crystal; space group; method; result
FrMo₂O₆ (francium molybdenum oxide); No. 227; r²SCAN+U; "Mo-site μ_spin magnitude (incl. SOC) 0.32 Bohr magnetons; net spin moment μS from a spin-orbit calculation 0.99 μB per formula unit"
BaFeOsO6; P312; r²SCAN+U; "Fe-site μ_spin magnitude (incl. SOC) 3.94 Bohr magnetons; Os-site μ_spin magnitude (incl. SOC) 0.37 Bohr magnetons"
Rb2Na2PuSe4; C2/m; r²SCAN+rVV10; Pu-site μ_spin magnitude (incl. SOC) 4.04 Bohr magnetons
LaFe₄Cm₃O₁₂; No. 6; r²SCAN+U; "Fe-site μ_spin magnitude (incl. SOC) 3.92 Bohr magnetons; absolute local spin moment on curium including SOC 6.21 Bohr magnetons; net spin moment μS from a spin-orbit calculation 6.83 μB per formula unit"
copper bismuth oxide (Bi₂CuO₄); No. 139; r²SCAN+U; Cu-site μ_spin magnitude (incl. SOC) 0.57 Bohr magnetons
intermetallic Hf₂CrPd; No. 123; r²SCAN; "Hf-site μ_spin magnitude (incl. SOC) 0.20 Bohr magnetons; Cr-site μ_spin magnitude (incl. SOC) 1.72 Bohr magnetons; net spin moment μS from a spin-orbit calculation 1.08 μB per formula unit"
Ti₅FeSb₃ (titanium iron antimonide); No. 193; r²SCAN; "Fe-site μ_spin magnitude (incl. SOC) 2.53 Bohr magnetons; net spin moment μS from a spin-orbit calculation 1.17 μB per formula unit"
Cl₄F₂In₂U; No. 12; r²SCAN+rVV10; "U-site μ_spin magnitude (incl. SOC) 1.49 Bohr magnetons; net spin moment μS from a spin-orbit calculation 1.90 μB per formula unit"
CrHgO₆Te; No. 15; r²SCAN; Cr-site μ_spin magnitude (incl. SOC) 1.65 Bohr magnetons
Cs₄La₃PaSe₈ (cesium lanthanum protactinium selenide); No. 166; r²SCAN+rVV10; Pa-site μ_spin magnitude (incl. SOC) 1.15 Bohr magnetons
Li₂PaTiSe₄ (lithium protactinium titanium selenide); No. 10; r²SCAN; "Pa-site μ_spin magnitude (incl. SOC) 0.91 Bohr magnetons; Ti-site μ_spin magnitude (incl. SOC) 1.33 Bohr magnetons"
LiNbO3-type lead nickelate; -; r²SCAN+U; Ni-site μ_spin magnitude (incl. SOC) 1.67 Bohr magnetons